Simulation summary

Formula; Symmetry; Theory; ΔEf [eV per atom]
BiInSn2; I-42d; r²SCAN+rVV10; 0.08
Hf2IrMn; P4/mmm; r²SCAN; -0.58
PuRuB4; Pbam; r²SCAN; -0.61
CaCu4S3; Cmcm; r²SCAN; -0.70
Cl6FeMnRb2; Immm; r²SCAN+U+rVV10; -1.80
CaRh6Sb4; P-6m2; r²SCAN; -0.61
AcHMgSn; P4/nmm; r²SCAN; -0.71
SrTeS3; P21/m; r²SCAN+rVV10; -0.93
O7Pa2Th; R-3m; r²SCAN; -3.94
Ac2CFe2Si2; C2/m; r²SCAN; -0.41
BrCa2P; R-3m; r²SCAN+rVV10; -1.81
B2Ba2KNaO6; C2/m; r²SCAN; -2.72
Al20Cr2La; Fd-3m; r²SCAN; -0.15
vanadium(II) phosphate (V3(PO4)2); P2_1/c; r²SCAN+U; -2.39
Bi5InSr8; I-4; r²SCAN+rVV10; -0.99
CaO6PuSc; P-31c; r²SCAN; -3.02